DFT results

the CdO (100) (Fm-3m)/ZrO2 (001) (P42/nmc) interface was studied in r²SCAN+rVV10, where its work of interfacial separation equals 1.03 J m-2, its shortest distance across the interface equals 2.07 Å and its potential step due to the interface dipole equals -1.89 eV. the SnO2 (101) (P42/mnm)/CaSnO3 (0001) (R-3) interface was studied in r²SCAN+rVV10, where its work of interfacial separation equals 0.818 J m-2, its shortest distance across the interface equals 2.38 Å and its potential step due to the interface dipole equals 1.79 eV.